Simulation summary

Manganese on the magnesium site in rutile magnesium fluoride [#136] was studied in DD-RSH-CAM, where its nearest-neighbour Mn–F distance, charge state +3 equals 1.78 Å, its displacement of Mn from the lattice site in charge state +3 equals 0.00 Å, its nearest-neighbour Mn–F distance, charge state +2 equals 1.78 Å, its displacement of Mn from the lattice site in charge state +2 equals 0.00 Å, its nearest-neighbour Mn–F distance, charge state +1 equals 1.83 Å and its displacement of Mn from the lattice site in charge state +1 equals 0.00 Å.